Computed values

* Ag2ZnGeTe4 [I-4]: strained cells' levels (r2SCAN, without spin-orbit coupling) electron DP constant 4.4 eV
* Cu₂ZnSiTe₂Se₂ [C2, No. 5]: strained cells' levels (r2SCAN, without spin-orbit coupling) electron DP constant 5.5 eV
* hexagonal cadmium(II) selenide: strained cells' levels (r2SCAN, without spin-orbit coupling) electron DP constant 4.2 eV
* Cd4ZnTe5 [I-4], temperature: 900, bands: hse06, carriers: electrons, doping: 19: strained cells' levels (r2SCAN, without spin-orbit coupling) electron DP constant 5.6 eV
* Ga₂GeS [I-42d, No. 122], temperature: 900, bands: hse06, carriers: electrons, doping: 19: strained cells' levels (r2SCAN, without spin-orbit coupling) electron DP constant 7.7 eV
* Mo₂SbAs₃O₁₂ [Pm, No. 6], temperature: 900, bands: hse06, carriers: electrons, doping: 19: strained cells' levels (r2SCAN, without spin-orbit coupling) electron DP constant 2.4 eV
* AgMg₂GaSe₄ [I-42m, No. 121]: strained cells' levels (r2SCAN, without spin-orbit coupling) electron DP constant 4.0 eV
* Cd₅Te₄S [R3m, No. 160]: strained cells' levels (r2SCAN, without spin-orbit coupling) electron DP constant 3.4 eV
* chalcopyrite LISe [I-42d, No. 122]: strained cells' levels (r2SCAN, without spin-orbit coupling) electron DP constant 2.0 eV
* rock-salt RbBr [Fm-3m]: strained cells' levels (r2SCAN, without spin-orbit coupling) electron DP constant 1.5 eV
* monoclinic Cu2SiS3 [Cc]: strained cells' levels (r2SCAN, without spin-orbit coupling) electron DP constant 6.8 eV
* CdAlSbTe [R3m, No. 160], temperature: 600, bands: hse06, carriers: electrons, doping: 19: strained cells' levels (r2SCAN, without spin-orbit coupling) electron DP constant 6.8 eV
* Mg₂SeS [R-3m, No. 166], temperature: 600, bands: hse06, carriers: electrons, doping: 19: strained cells' levels (r2SCAN, without spin-orbit coupling) electron DP constant 1.3 eV
* perovskite LaZrO₂N: strained cells' levels (r2SCAN, without spin-orbit coupling) electron DP constant 2.2 eV
* distrontium cerium oxide [Pbam, No. 55]: strained cells' levels (r2SCAN, without spin-orbit coupling) electron DP constant 0.4 eV
* antimony tritelluride [Pnma, No. 62], temperature: 600, bands: hse06, carriers: electrons, doping: 19: strained cells' levels (r2SCAN, without spin-orbit coupling) electron DP constant 2.1 eV
* NaCuSe2 [Pnnm]: strained cells' levels (r2SCAN, without spin-orbit coupling) electron DP constant 0.7 eV
* Cu₂Al₂Te₃S [C2, No. 5]: strained cells' levels (r2SCAN, without spin-orbit coupling) electron DP constant 3.3 eV
* copper barium tin sulfide [P3₁21, No. 152]: strained cells' levels (r2SCAN, without spin-orbit coupling) electron DP constant 4.0 eV
* MgSb2O6 [P42/mnm]: strained cells' levels (r2SCAN, without spin-orbit coupling) electron DP constant 9.2 eV
* Si2BP [I-42d], temperature: 900, bands: hse06, carriers: electrons, doping: 19: strained cells' levels (r2SCAN, without spin-orbit coupling) electron DP constant 3.1 eV
* AgMg2InSe4 [Cm]: strained cells' levels (r2SCAN, without spin-orbit coupling) electron DP constant 2.8 eV
* Cd₃Zn₂TeSe₄ [Imm2, No. 44]: strained cells' levels (r2SCAN, without spin-orbit coupling) electron DP constant 4.9 eV
* Ge3As2P [C2/m]: strained cells' levels (r2SCAN, without spin-orbit coupling) electron DP constant 2.9 eV